Simulation summary

r²SCAN predicts that Ge2Ni6Y3 (Im-3m, No. 229) has a lowest optical phonon frequency at Γ of 12 1/cm and a maximum zone-center phonon frequency without the nonanalytic correction of 271 1/cm.
r²SCAN+rVV10 gives quartz (O2Si) (P3221, No. 154) a lowest optical phonon frequency at Γ of 136 1/cm and an ω_max(Γ) with LO–TO splitting of 1240 1/cm.